Within CCSD(T) at the basis limit, F3Si-OCH3 is found to have a Si–O BDE of 5.572 eV, an E(products) − E(reactants) for reaction with one F atom of -1.609 eV and a ΔE_rxn (with CF radical) of -3.249 eV.